r2SCAN+rVV10 gives Ba3Al3Ge2Si (space group P-62m, hexagonal) a magnetization M of 0.00 μB per atom.
r2SCAN+rVV10 predicts that Sb2SeS2 (space group R3m, rhombohedral) has a magnetization M of 0.00 μB per atom.
PBEsol predicts that Mo3N4H (space group P3m1, trigonal) has a magnetization M of 0.00 μB per atom.
r2SCAN+rVV10 gives LiBa2InTe3 (space group P-3m1, trigonal) a magnetization M of 0.00 μB per atom.
r2SCAN+U predicts that WMoO3 (space group R3c, rhombohedral) has a magnetization M of 0.00 μB per atom.
r2SCAN predicts that CaLuCuZn3As4 (space group P3m1, trigonal) has a magnetization M of 0.00 μB per atom.
HSEsol predicts that Ta2O3Cl3 (space group Ibam) has a magnetization M of 0.00 μB per atom.
HSE06+D3 gives (As2)(As4S4) (space group P-4m2) a magnetization M of 0.00 μB per atom.